Computed values

Q: What does r²SCAN give for a (110)-oriented PtCuAl surface in F-43m (film thickness 8.2 Å)?
A: The mean nearest-neighbour distance is 2.461 Å, the slab thickness between the outermost nuclei is 6.176 Å and the shortest interatomic distance is 2.441 Å.

Q: What does r²SCAN give for a (10-10)-oriented Ti6Ga2As surface in P-62m (film thickness 18.1 Å)?
A: The mean nearest-neighbour distance is 2.618 Å, the slab thickness between the outermost nuclei is 16.55 Å and the shortest interatomic distance is 2.529 Å.

Task: estimate the GGA-PBEsol result for a thin film exposing the (010) face of TiVO4 (thickness ≈ 8 Å, indexed as {100} in the underlying tetragonal cell, Se substituted for the outermost O).
Answer: mean nearest-neighbour distance 1.869 Å, height difference Δz between the highest and lowest atoms 8.669 Å and nearest-neighbour separation between a substitutional atom and the host film 2.455 Å

Q: What does r²SCAN give for a (010)-oriented Pd4Au3 surface in Immm (film thickness 7.9 Å)?
A: The mean nearest-neighbour distance is 2.800 Å, the slab thickness between the outermost nuclei is 6.108 Å and the shortest interatomic distance is 2.769 Å.

Task: estimate the r²SCAN result for a (10-11)-oriented Ir4Rh surface in R-3m (film thickness 7.0 Å).
Answer: mean nearest-neighbour distance 2.605 Å, slab thickness between the outermost nuclei 6.154 Å and shortest interatomic distance 2.578 Å

Task: estimate the GGA-PBEsol result for the (10-11) surface of Nb6Mn7 in R-3m (4.1 Å film).
Answer: mean nearest-neighbour distance 2.302 Å, slab thickness between the outermost nuclei 3.382 Å and shortest interatomic distance 2.092 Å

Task: estimate the r²SCAN result for a (010)-oriented Zr5NbC6 surface in C2/m (film thickness 14.7 Å).
Answer: mean nearest-neighbour distance 2.249 Å, slab thickness between the outermost nuclei 12.95 Å and shortest interatomic distance 2.117 Å

Task: estimate the HSE result for a (010)-oriented LaY3S6 surface in P2_1/m (film thickness 4.0 Å).
Answer: mean nearest-neighbour distance 2.611 Å, slab thickness between the outermost nuclei 3.914 Å and shortest interatomic distance 2.562 Å

Q: What does r²SCAN give for a (100)-oriented Pd3In2Sb surface in Cmcm (film thickness 12.2 Å)?
A: The mean nearest-neighbour distance is 2.686 Å, the slab thickness between the outermost nuclei is 10.12 Å and the shortest interatomic distance is 2.637 Å.

Q: What does HSE06+D3 give for a 2D sheet of cadmium iodide in R-3m (3 ML)?
A: The mean nearest-neighbour distance is 3.002 Å, the height difference Δz between the highest and lowest atoms is 17.52 Å and the mean interlayer distance is 7.051 Å.

Task: estimate the GGA-PBEsol result for a (001)-oriented RhAsTe surface in P2_13 (film thickness 6.2 Å).
Answer: mean nearest-neighbour distance 2.447 Å, slab thickness between the outermost nuclei 4.579 Å and shortest interatomic distance 2.369 Å

Q: What does r²SCAN give for a (10-10)-oriented Zr2Ga surface in P6_3/mmc (film thickness 12.5 Å)?
A: The mean nearest-neighbour distance is 2.810 Å, the slab thickness between the outermost nuclei is 11.18 Å and the shortest interatomic distance is 2.710 Å.

Task: estimate the r²SCAN result for a (10-10)-oriented FeAl6Ge2 surface in P-62m (film thickness 5.8 Å).
Answer: mean nearest-neighbour distance 2.495 Å, slab thickness between the outermost nuclei 4.348 Å and shortest interatomic distance 2.412 Å

Task: estimate the GGA-PBEsol result for a thin film exposing the (11-20) face of Sr2AsI (ca. 9 Å thick, in the ordered crystal's own setting, outermost As sites occupied by P).
Answer: mean nearest-neighbour distance 3.005 Å, height difference Δz between the highest and lowest atoms 6.695 Å and nearest-neighbour separation between a substitutional atom and the host film 2.867 Å

Task: estimate the r²SCAN result for a (10-10)-oriented Ti6PtGe2 surface in P-62m (film thickness 12.4 Å).
Answer: mean nearest-neighbour distance 2.609 Å, slab thickness between the outermost nuclei 10.92 Å and shortest interatomic distance 2.498 Å

Q: What does r²SCAN give for a (100)-oriented GaB4As5 surface in Imm2 (film thickness 5.2 Å)?
A: The mean nearest-neighbour distance is 2.091 Å, the slab thickness between the outermost nuclei is 4.365 Å and the shortest interatomic distance is 2.028 Å.

Q: What does r²SCAN give for a (001)-oriented NiBiSe surface in P2_13 (film thickness 12.3 Å)?
A: The mean nearest-neighbour distance is 2.492 Å, the slab thickness between the outermost nuclei is 10.98 Å and the shortest interatomic distance is 2.398 Å.

Task: estimate the r²SCAN result for a (11-20)-oriented TaTi2SiC4 surface in P3m1 (film thickness 4.9 Å).
Answer: mean nearest-neighbour distance 1.921 Å, slab thickness between the outermost nuclei 3.458 Å and shortest interatomic distance 1.787 Å

Q: What does r²SCAN give for a (100)-oriented Ir2CoZn surface in I-4m2 (film thickness 3.7 Å)?
A: The mean nearest-neighbour distance is 2.472 Å, the slab thickness between the outermost nuclei is 3.636 Å and the shortest interatomic distance is 2.429 Å.

Task: estimate the GGA-PBEsol result for a (100)-oriented HgGeSe surface in P2_1/m (film thickness 3.9 Å).
Answer: mean nearest-neighbour distance 2.687 Å, slab thickness between the outermost nuclei 2.192 Å and shortest interatomic distance 2.578 Å

Task: estimate the r²SCAN result for a (10-10)-oriented manganese monogermanide surface in P6/mmm (film thickness 15.9 Å).
Answer: mean nearest-neighbour distance 2.501 Å, slab thickness between the outermost nuclei 14.54 Å and shortest interatomic distance 2.453 Å

Q: What does r2SCAN+rVV10 give for a 2D sheet of MnPd2O6 in P-31m (1-layer)?
A: The mean nearest-neighbour distance is 1.934 Å, the height difference Δz between the highest and lowest atoms is 1.940 Å and the lattice parameter along the a axis is 5.148 Å.

Task: estimate the r²SCAN result for a (001)-oriented TiNiCu2 surface in P4/nmm (film thickness 10.4 Å).
Answer: mean nearest-neighbour distance 2.523 Å, slab thickness between the outermost nuclei 9.350 Å and shortest interatomic distance 2.480 Å

Q: What does r²SCAN give for a (100)-oriented In2GaAsSb2 surface in I-4m2 (film thickness 4.4 Å)?
A: The mean nearest-neighbour distance is 2.616 Å, the slab thickness between the outermost nuclei is 3.584 Å and the shortest interatomic distance is 2.582 Å.

Task: estimate the r²SCAN result for a (11-20)-oriented LaSnSbO6 surface in P312 (film thickness 10.7 Å).
Answer: mean nearest-neighbour distance 2.015 Å, slab thickness between the outermost nuclei 9.803 Å and shortest interatomic distance 1.891 Å

Task: estimate the r²SCAN result for a (100)-oriented Hf3Si surface in I-4 (film thickness 10.8 Å).
Answer: mean nearest-neighbour distance 2.711 Å, slab thickness between the outermost nuclei 10.04 Å and shortest interatomic distance 2.590 Å

Task: estimate the HSE result for a (100)-oriented β-lanthanum disulfide surface (film thickness 8.0 Å).
Answer: mean nearest-neighbour distance 2.606 Å, slab thickness between the outermost nuclei 6.500 Å and shortest interatomic distance 2.047 Å

Q: What does GGA-PBEsol give for a thin film exposing the (10-10) face of PbSnS2 (~8 Å thick ({211} of the parent cubic lattice), outermost Pb replaced by Hg)?
A: The mean nearest-neighbour distance is 2.628 Å, the height difference Δz between the highest and lowest atoms is 6.774 Å and the nearest-neighbour separation between a substitutional atom and the host film is 2.479 Å.

Task: estimate the r²SCAN result for a (11-20)-oriented InAuSb2 surface in P3m1 (film thickness 6.4 Å).
Answer: mean nearest-neighbour distance 2.683 Å, slab thickness between the outermost nuclei 5.519 Å and shortest interatomic distance 2.611 Å

Q: What does GGA-PBEsol give for a (100)-oriented Fe2CoPt surface in I-4m2 (film thickness 3.6 Å)?
A: The mean nearest-neighbour distance is 2.368 Å, the slab thickness between the outermost nuclei is 1.970 Å and the shortest interatomic distance is 2.325 Å.

Task: estimate the HSE result for the (11-20) surface of Cd3HgS2Se2 in R3m (10.5 Å film).
Answer: mean nearest-neighbour distance 2.546 Å, slab thickness between the outermost nuclei 9.092 Å and shortest interatomic distance 2.457 Å

Q: What does GGA-PBEsol give for the (100) surface of B19 MoRh in Pmma (8.8 Å film)?
A: The mean nearest-neighbour distance is 2.573 Å, the slab thickness between the outermost nuclei is 6.528 Å and the shortest interatomic distance is 2.548 Å.